compound & case & theory & remark & harmonic O-H stretch wavenumber [cm-1] & O-H bond length [Å] & Bader charge of H [e] \\
\hline
a-InGaZnO4 with interstitial H & q = +1, hydroxyl, r(O–Ga) = 1.88 Å, r(O–In) = 2.23 Å, r(H···O) = 1.67 Å for the next-nearest O & r²SCAN & a learned potential made the glass; this method's wavenumbers just missed their lab check & 3164 & 0.992 & 0.63 \\
H_i in a-In-Nb-O (In:Nb = 5:1) & charge state -1, H forms a hydroxyl on an O with three In neighbours (2.22, 2.27, 2.32 Å), nearest other O 1.64 Å from H & r²SCAN & a learned potential made the glass; this method's wavenumbers just missed their lab check & 3101 & 0.992 & 0.59 \\